Calculated properties

- ScGaAl2N4 [Pmm2], +2% biaxial strain in the (001) plane, other dimensions held: r²SCAN (remark: without LO-TO splitting) highest-frequency Γ mode without LO–TO splitting 693 cm-1
- NiAs-type PtSn [P63/mmc, no. 194], (11-20)-plane biaxial strain: +1.6%: WC (remark: without LO-TO splitting) highest-frequency Γ mode without LO–TO splitting 168 cm-1
- ZrNi2Sn [P63/mmc, no. 194]: MACE-MPA-0 (machine-learned potential) (remark: without LO-TO splitting) highest-frequency Γ mode without LO–TO splitting 230 cm-1
- CsKPbF6 [P3m1, no. 156]: r²SCAN (remark: without LO-TO splitting) highest-frequency Γ mode without LO–TO splitting 507 cm-1
- Cu2Se (copper(I) selenide) [C2/m, no. 12]: rVV10 (remark: without LO-TO splitting) highest-frequency Γ mode without LO–TO splitting 218 cm-1
- LiO2Cl [Cmcm]: r2SCAN+D3(BJ) (remark: without LO-TO splitting) highest-frequency Γ mode without LO–TO splitting 853 cm-1
- Mg6Ga2N [Fm-3m, no. 225]: PET-OMAD-S (machine-learned potential) (remark: without LO-TO splitting) highest-frequency Γ mode without LO–TO splitting 485 cm-1
- InAg [P63/mmc, no. 194]: HSE06 (remark: without LO-TO splitting) highest-frequency Γ mode without LO–TO splitting 166 cm-1
- LiFeF6 [R-3, no. 148]: PBEsol (remark: without LO-TO splitting) highest-frequency Γ mode without LO–TO splitting 663 cm-1
- MgLaAg2Zn2 [P-3m1, no. 164]: r²SCAN (remark: without LO-TO splitting) highest-frequency Γ mode without LO–TO splitting 207 cm-1
- Mg2HgZnS4 [P3m1, no. 156], under 2 GPa: r²SCAN (remark: without LO-TO splitting) highest-frequency Γ mode without LO–TO splitting 400 cm-1
- LiBa4AuC2O10 [I-42m]: HSE06 (remark: without LO-TO splitting) highest-frequency Γ mode without LO–TO splitting 1476 cm-1
- Mg3HgS4 [Cmmm]: PBEsol (remark: without LO-TO splitting) highest-frequency Γ mode without LO–TO splitting 322 cm-1
- HfTiPd2W2 [Imm2], +2.25% uniaxial strain along [010]: PBEsol (remark: without LO-TO splitting) highest-frequency Γ mode without LO–TO splitting 284 cm-1
- Fe2PtPd [P4/mmm, no. 123], (001)-plane biaxial strain: +1.6%: r²SCAN (remark: without LO-TO splitting) highest-frequency Γ mode without LO–TO splitting 241 cm-1
- TiZnAl2 [I4/mmm, no. 139]: SevenNet-l3i5 (machine-learned potential) (remark: without LO-TO splitting) highest-frequency Γ mode without LO–TO splitting 321 cm-1